{"formula": "sapphire (Al2O3)", "case": "O-site F (F_O), total magnetic moment 1 μB for q = 0 and 0 μB for q = -1", "xc": "HISS", "remark": "one charge is never the lowest (negative U); it has rearranged away from the named sites; this method missed its lab check", "acceptor level (0/1-) above Ev [eV]": 7.81, "acceptor level (0/1-) below Ec [eV]": 1.63}
{"formula": "CF substituting for S in freestanding monolayer 2H-WS2", "xc": "r2SCAN+rVV10 with spin–orbit coupling", "remark": "a carrier spreads over the cell; such values missed their lab check", "acceptor level (0/1-) above Ev [eV]": 0.46, "acceptor level (0/1-) below Ec [eV]": 1.25, "(0/-1) charge transition level relative to the vacuum level [eV]": -5.26}
{"formula": "MgO", "case": "Mg-site vanadium, total magnetic moment 1 μB for q = +2 and 2 μB for q = +1", "xc": "DD-r2SCAN", "double donor level (2+/1+) above Ev [eV]": 2.40, "double donor level (2+/1+) below Ec [eV]": 6.23}
{"formula": "baddeleyite-type HfO2", "case": "Sr–Cu complex (Sr_Hf–Cu_i), ground-state configuration in each charge state", "xc": "DD-r2SCAN", "remark": "not checked against measurements", "donor level (1+/0) above Ev [eV]": 1.45, "pressure derivative of the (+1/0) level position above the valence-band maximum [meV/GPa]": 2, "pressure derivative of the (+1/0) level depth below the conduction-band minimum [meV/GPa]": 5}
{"formula": "Cu2O", "sg": "Pn-3m", "case": "Mg on Cu's site, net spin 0 μB at charge +1 and 1 μB at charge 0", "xc": "r2SCAN", "remark": "it has rearranged away from the named sites; depends on the cell's size; this method missed its lab check", "donor level (1+/0) above Ev [eV]": 0.55, "donor level (1+/0) below Ec [eV]": 0.24}
{"formula": "Mg3CdTe4", "sg": "P-43m", "case": "Cr on Cd's site, an ordered alloy", "xc": "DD-RSH-CAM", "remark": "spin-orbit coupling matters here, and is left out; less sure for a partly filled d or f shell; a charge may not be stable; this method missed its lab check", "donor level (1+/0) above Ev [eV]": 0.05, "donor level (1+/0) below Ec [eV]": 3.31}
{"formula": "hexagonal GeO2", "case": "Ge-site Sc (Sc_Ge)", "xc": "DD-RSH-CAM", "remark": "less sure for a partly filled d or f shell; the host's gap may be too wide; this method missed its lab check", "acceptor level (0/1-) above Ev [eV]": 3.55, "acceptor level (0/1-) below Ec [eV]": 4.83}
{"formula": "ordered In0.5Al0.5P", "sg": "P-4m2", "case": "In-site Ir (Ir_In)", "xc": "HSE06", "remark": "spin-orbit coupling matters here, and is left out; less sure for a partly filled d or f shell; a charge may not be stable", "double donor level (2+/1+) above Ev [eV]": 0.17, "double donor level (2+/1+) below Ec [eV]": 2.09, "double acceptor level (1-/2-) above Ev [eV]": 1.98, "double acceptor level (1-/2-) below Ec [eV]": 0.28}
{"formula": "zinc-blende SZn", "case": "Na–vacancy complex (Na_Zn–V_Zn), ground-state configuration in each charge state", "xc": "r2SCAN", "remark": "the pair may not be bound; not checked against measurements", "transition level (1-/3-) above Ev [eV]": 1.31, "pressure derivative of the (-1/-3) level position above the valence-band maximum [meV/GPa]": 4, "pressure derivative of the (-1/-3) level depth below the conduction-band minimum [meV/GPa]": 54}
{"formula": "4H-CSi", "sg": "P63mc", "case": "C-site Al (Al_C), at a cubic (k) C lattice site, total spin moment 2 μB in the +3 charge state and 1 μB in the +2 charge state", "xc": "DD-r2SCAN", "remark": "the spin is unsure; the same atoms are lower as another defect", "triple donor level (3+/2+) above Ev [eV]": 0.81, "triple donor level (3+/2+) below Ec [eV]": 2.69}
{"formula": "ordered Mg0.5Zn0.5Se", "sg": "P-4m2", "case": "Zn-site Sc (Sc_Zn), ordered phase of the alloy", "xc": "DD-RSH-CAM", "remark": "less sure for a partly filled d or f shell; this method missed its lab check", "donor level (1+/0) above Ev [eV]": 3.27, "donor level (1+/0) below Ec [eV]": 0.48}
{"formula": "cubic AsB", "case": "B-site Cr (Cr_B), ground-state configuration in each charge state", "xc": "r2SCAN", "remark": "not checked against measurements", "donor level (1+/0) above Ev [eV]": 0.29, "pressure derivative of the (+1/0) level position above the valence-band maximum [meV/GPa]": 1, "pressure derivative of the (+1/0) level depth below the conduction-band minimum [meV/GPa]": -8}
{"formula": "single Pd adatom on a freestanding 1T-HfSe2 monolayer", "xc": "r2SCAN+rVV10", "remark": "depends on the cell's size; the carrier is lower when delocalised; such values missed their lab check", "donor level (1+/0) above Ev [eV]": -0.45, "donor level (1+/0) below Ec [eV]": 1.41, "(+1/0) charge transition level relative to the vacuum level [eV]": -6.35}
{"formula": "YAG (Al5O12Y3)", "sg": "Ia-3d", "case": "B interstitial (B_i)", "xc": "DD-RSH-CAM", "remark": "a lower state may be missing; the carriers may be the host's own; a charge may not be stable; the host's gap may be too wide; this method missed its lab check", "triple acceptor level (2-/3-) above Ev [eV]": 7.26, "triple acceptor level (2-/3-) below Ec [eV]": 0.81}
{"formula": "zinc-blende Si0.5Ge0.5", "sg": "F-43m", "case": "vacancy–O complex (V_Ge–O_i), atomically ordered alloy, net magnetization 0 μB/cell (q = 0), 1 μB/cell (q = -1), metastable structure at q = -1", "xc": "r2SCAN", "remark": "this method missed its lab check", "acceptor level (0/1-) above Ev [eV]": 0.43, "acceptor level (0/1-) below Ec [eV]": 0.34}
{"formula": "SeZn", "case": "selenium–zinc divacancy (V_Se–V_Zn), ground-state configuration in each charge state", "xc": "r2SCAN", "remark": "one charge would lose its carrier to a band; not checked against measurements", "donor level (1+/0) above Ev [eV]": -0.08, "pressure derivative of the (+1/0) level position above the valence-band maximum [meV/GPa]": -13, "pressure derivative of the (+1/0) level depth below the conduction-band minimum [meV/GPa]": 79}